{"compound": "Rb2PdCl3I", "space_group": "Amm2", "system": "neutral Rb interstitial, 28-atom cell, from the pure elements", "method": "DFT (LDA)", "remark": "doubtful: it includes the strain energy of another functional's geometry", "energy of formation [eV]": -2.18}
{"compound": "strontium pyrovanadate(1 1 0)", "space_group": "C2/m, no. 12", "system": "5.9 Å thin film", "method": "DFT-PBEsol", "conduction band minimum below the vacuum level [eV]": 2.94}
{"compound": "SrCa3Mg", "space_group": "Pm-3m, no. 221", "system": "Eu-on-Sr substitution, substitution level 1/6", "method": "PET-OMat-S (machine-learned potential)", "substitution energy [eV]": -0.05}
{"compound": "UWC2", "space_group": "Pnma, no. 62", "method": "MACE-MPA-0 (machine-learned potential)", "cell volume per atom [Å^3/atom]": 12.7}